Simulation summary

Formula, Space group, Method, Result
Ge5Si3, R3m, DFT-LDA, mean electron mass 0.27 electron masses
Sn4TeS3Se4, P3m1, GGA-PBEsol, computed band gap 0.46 eV